With DFT (r2SCAN), we obtain for melt-quenched amorphous Al₀.₃₈Hf₀.₃₆La₀.₂₆O₁.₆₈ (remark: a learned potential made the glass) a DC dielectric constant of 16.5.
Calculations on melt-quenched amorphous Al₀.₅La₀.₅O₁.₅ with r2SCAN+rVV10 (remark: a learned potential made the glass) yield a mass density of 5.029 g/cm^3, a Young's modulus of elasticity of 101 GPa, an average coordination number of the cations of 5.62, an average bond length d_avg of 2.226 Å and a formation energy per atom of -3.50 eV atom⁻¹.
Calculations on melt-quenched amorphous Sn₀.₇₃Zr₀.₂₇O₂ with DFT (r2SCAN) (remark: a learned potential made the glass) yield a DC dielectric constant of 14.6.
With r2SCAN+rVV10, we obtain for amorphous Hf57Al31Ti6Zr6 oxide (remark: a learned potential made the glass) a mass density of 7.282 g/cm^3, a Young's modulus of elasticity of 146 GPa, an average coordination number of the cations of 5.81, an average bond length d_avg of 2.030 Å and a formation energy per atom of -3.55 eV atom⁻¹.
Calculations on melt-quenched amorphous Ge₀.₁₇Bi₀.₁₆Si₀.₁₅Te₀.₅₂O₁.₉₂ with r2SCAN with HSE06's shift (remark: a learned potential made the glass) yield a calculated Eg (Tauc) of 3.76 eV and a refractive index at 633 nm of 2.054.
With r2SCAN with HSE06's shift, we obtain for melt-quenched amorphous Ti₀.₅Si₀.₃₄Zr₀.₁₆O₂ (remark: a learned potential made the glass) a calculated Eg (Tauc) of 4.35 eV and a refractive index at 633 nm of 2.015.
Calculations on melt-quenched amorphous Bi₀.₁₉Hf₀.₁₈Ti₀.₀₅Te₀.₅₈O₁.₉₀₅ with r2SCAN with HSE06's shift (remark: a learned potential made the glass) yield a calculated Eg (Tauc) of 3.73 eV and a refractive index at 633 nm of 2.187.
Calculations on melt-quenched amorphous B-H-N (27 at.% H and 27 at.% N, balance B, 2.744 g/cc) with r2SCAN with HSE06's shift (remark: a learned potential made the glass; this method failed a lab check: refractive index) yield a refractive index at 633 nm of 2.526.
With r2SCAN with HSE06's shift, we obtain for melt-quenched amorphous Ge₀.₃₈As₀.₀₇Se₀.₅₅ (remark: a learned potential made the glass; this method failed a lab check: Tauc gap, between like materials) a calculated Eg (Tauc) of 1.17 eV.
Calculations on amorphous Si80Ca20 oxynitride with 44% N with r2SCAN+rVV10 (remark: a learned potential made the glass) yield a mass density of 2.804 g/cm^3, a Young's modulus of elasticity of 129 GPa, an average coordination number of the cations of 4.42, an average bond length d_avg of 1.898 Å and a formation energy per atom of -2.17 eV atom⁻¹.
With r2SCAN with HSE06's shift, we obtain for melt-quenched amorphous Ge–As–Te (20 at.% Ge, 50 at.% As and 30 at.% Te) (remark: a learned potential made the glass) a refractive index at 1550 nm of 4.332.
With DFT (r2SCAN), we obtain for melt-quenched amorphous aluminum silicon oxynitride (Si/(Al+Si) = 0.37, N/(N+O) = 0.47) (remark: a learned potential made the glass) a DC dielectric constant of 8.81.
With r2SCAN with HSE06's shift, we obtain for melt-quenched amorphous Al₀.₃₄Ti₀.₁₃Te₀.₅₃O₁.₈₃ (remark: a learned potential made the glass) a calculated Eg (Tauc) of 3.70 eV and a refractive index at 633 nm of 2.006.
With r2SCAN+rVV10, we obtain for amorphous Ge16Se84 (remark: a learned potential made the glass) a mass density of 4.188 g/cm^3, a Young's modulus of elasticity of 12.2 GPa, an average coordination number of 2.32, an average bond length d_avg of 2.371 Å and a formation energy per atom of -0.0578 eV atom⁻¹.
With r2SCAN with HSE06's shift, we obtain for amorphous Hf67Ga27Zr6 oxide (remark: a learned potential made the glass) a calculated Eg (Tauc) of 5.38 eV and a refractive index at 633 nm of 2.054.
With DFT (r2SCAN), we obtain for a-Fe₀.₃₈Co₀.₃₆Nb₀.₁₂B₀.₁₄ (remark: a learned potential made the glass) a mass density of 8.070 g/cm^3, an average coordination number of 12.3, an average bond length d_avg of 2.529 Å and a formation energy per atom of 0.0274 eV atom⁻¹.
Calculations on amorphous Ge50S35Te15 with DFT (r2SCAN) (remark: a learned potential made the glass) yield a DC dielectric constant of 23.1.
With r2SCAN+rVV10, we obtain for melt-quenched amorphous La₀.₈₈Nb₀.₁₂O₁.₆₂ (remark: a learned potential made the glass) a mass density of 6.088 g/cm^3, a Young's modulus of elasticity of 77.6 GPa, an average coordination number of the cations of 6.46, an average bond length d_avg of 2.412 Å and a formation energy per atom of -3.59 eV atom⁻¹.
With DFT (r2SCAN), we obtain for a-Co₀.₅₇Fe₀.₂₈Zr₀.₀₇B₀.₀₈ (remark: a learned potential made the glass) a mass density of 8.092 g/cm^3, an average coordination number of 12.4, an average bond length d_avg of 2.544 Å and a formation energy per atom of 0.0106 eV atom⁻¹.
Calculations on melt-quenched amorphous Si–B–C–N (62 at.% Si, 5 at.% B, 23 at.% C and 10 at.% N, 2.486 g/cc) with DFT (r2SCAN) (remark: a learned potential made the glass) yield a DC dielectric constant of 14.8.
Calculations on amorphous Si72Y28 oxide with r2SCAN+rVV10 (remark: a learned potential made the glass) yield a mass density of 3.170 g/cm^3, a Young's modulus of elasticity of 80.5 GPa, an average coordination number of the cations of 4.68, an average bond length d_avg of 1.891 Å and a formation energy per atom of -3.20 eV atom⁻¹.
With r2SCAN with HSE06's shift, we obtain for amorphous Al47Ti30Hf15Lu8 oxide (remark: a learned potential made the glass) a calculated Eg (Tauc) of 4.29 eV and a refractive index at 633 nm of 2.021.
With DFT (r2SCAN), we obtain for a-Co₀.₇Ta₀.₀₆B₀.₂₄ (remark: a learned potential made the glass) a mass density of 9.228 g/cm^3, an average coordination number of 12.1, an average bond length d_avg of 2.409 Å and a formation energy per atom of -0.0191 eV atom⁻¹.
Calculations on melt-quenched amorphous In₀.₈₅Mg₀.₁₅O₁.₄₃ with DFT (r2SCAN) (remark: a learned potential made the glass) yield a DC dielectric constant of 14.8.
With DFT (r2SCAN), we obtain for melt-quenched amorphous Al₀.₆₄Zr₀.₃₆O₁.₆₈ (remark: a learned potential made the glass) a DC dielectric constant of 13.3.
Calculations on melt-quenched amorphous As₀.₀₉Sb₀.₃₁Se₀.₆ with r2SCAN with HSE06's shift (remark: a learned potential made the glass; this method failed a lab check: Tauc gap, between like materials) yield a calculated Eg (Tauc) of 1.44 eV.
Calculations on melt-quenched amorphous silicon boron barium oxynitride (B/(Si+B+Ba) = 0.1, Ba/(Si+B+Ba) = 0.06, N/(N+O) = 0.68) with r2SCAN with HSE06's shift (remark: a learned potential made the glass) yield a calculated Eg (Tauc) of 4.82 eV and a refractive index at 633 nm of 1.841.
With DFT (r2SCAN), we obtain for melt-quenched amorphous Hf₀.₄₃Si₀.₃Al₀.₂₇O₁.₈₆₅ (remark: a learned potential made the glass) a DC dielectric constant of 9.84.
With r2SCAN+rVV10, we obtain for amorphous Ti73Ge18Ta9 oxide (remark: a learned potential made the glass) a mass density of 4.472 g/cm^3, a Young's modulus of elasticity of 108 GPa, an average coordination number of the cations of 5.41, an average bond length d_avg of 1.916 Å and a formation energy per atom of -2.98 eV atom⁻¹.
With r2SCAN+D3, we obtain for amorphous As26Se74 (remark: a learned potential made the glass) a formation energy per atom of 0.0232 eV atom⁻¹.
Calculations on melt-quenched amorphous In₀.₈₂W₀.₁₈Ox with r2SCAN+rVV10 (remark: a learned potential made the glass) yield a mass density of 7.054 g/cm^3, a Young's modulus of elasticity of 93.0 GPa, an average coordination number of the cations of 5.72, an average bond length d_avg of 2.115 Å and a formation energy per atom of -1.90 eV atom⁻¹.
With r2SCAN+rVV10, we obtain for melt-quenched amorphous In₀.₅₇Zn₀.₃₅W₀.₀₈O₁.₄₄₅ (remark: a learned potential made the glass) a mass density of 6.637 g/cm^3, a Young's modulus of elasticity of 101 GPa, an average coordination number of the cations of 5.20, an average bond length d_avg of 2.089 Å and a formation energy per atom of -1.78 eV atom⁻¹.